First-principles data

Ti (P6₃/mmc), P hopping between interstitial positions, top of the in-plane migration barrier, (001) plane, 6-fold Ti-coordinated P, host Ti off-lattice / DFT-r2SCAN / q_Bader(P) -2.09 e / P Bader volume 22.0 Å^3
cubic InP (F4̄3m), (Hᵢ–Be(In)) defect complex, charge 0, atom: P with 1 H at 1.42 Å and 3 In at 2.57 Å, 1.4 Å from the defect / DFT-r2SCAN / ground-state Bader charge of P -0.09 e / defect-induced change in the Bader charge on phosphorus 0.73 e